DFT results

- BiSb3Te6, neutral Sb(Te) (site 4 of 6) in a sheet, 20-atom supercell: GGA-PBEsol thickness d from the bottommost to the topmost atom 7.368 Å, average outward displacement of the defect's nearest neighbors -0.060 Å, maximum displacement of a host atom from its unrelaxed position 0.115 Å
- WTiCAl (space group R3m): GGA-PBE a-axis length 3.029 Å, cell parameter along the c axis 20.75 Å
- GaAlS3 (space group Cm): GGA-PBEsol average distance from S to its 3 nearest neighbors 2.365 Å
- Co8GeSi7 (space group R3), Pt(Co) (site 4 of 4), on 1 of 16 sublattice sites: GGA-PBE (remark: doubtful: it includes the strain energy of another functional's geometry) ΔE_sub 0.54 eV